Calculated properties

Q: What does HSE06 hybrid DFT give for Hg_Zn in SrPtZn [P-6m2, hexagonal] (1 of 8 replaced)?
A: The ΔE_sub is 0.3 eV.

Task: estimate the DFT-LDA result for Nb_Ti (next to 4 Al and 8 Ti) in Ti5Zn2Al [I4/mmm, tetragonal] (1 of 20 replaced) (remark: doubtful: it includes the strain energy of another functional's geometry).
Answer: ΔE_sub 0.1 eV

Q: What does HSE06 hybrid DFT give for Sc substituting for Zr in ZrTe [P-6m2] (1 in 18)?
A: The ΔE_sub is -0.4 eV.

Q: What does DFT (PBEsol) give for Cd_Hg (5-fold site) in mercury(II) tellurite [P-1, triclinic] (1 of 8 replaced) (remark: doubtful: the cell isn't fully relaxed)?
A: The ΔE_sub is -1.7 eV.